ZnSi5 in Cmmm, orthorhombic was studied in r2SCAN, where its volume equals 14.5 Å³/atom.
Within r2SCAN, rhenium triboride in R-3m, rhombohedral (under biaxial strain of +1.5% in the (0001) plane) is found to have a density of states within about 0.2 eV of the Fermi level of 0.340 states/eV per atom, an energy relative to the unstrained cell of 6.568 meV/atom and a mean in-plane stress, positive in tension of 7.571 GPa.
Within LDA, Y2Ag2MgGa2 in P1, triclinic (chemically ordered, P1) is found to have a density of states within about 0.4 eV of the Fermi level of 0.599 states/eV per atom.
Within GAM, Sr2ZnWO6 in I4/m is found to have a formation energy of -2.08 eV/atom.